Simulation summary

Task: estimate the rev-vdW-DF2 result for the band of the bend of OH bonded to Si (one mode per cell) at the reacting site before the step O-H* + (O)2MoCl3* → (O)3MoCl2* + HCl (earlier: MoCl5 binds at O-H and loses Cl as HCl, then the grafted group loses Cl as HCl to another O-H) on amorphous SiO2 surface carrying 4.1 × 10¹⁴ OH/cm² (cell covering 1.5 square nanometres) (remark: such values missed their lab check in r2SCAN+rVV10; one small patch, and a learned potential made the glass).
Answer: harmonic frequency 1024 cm-1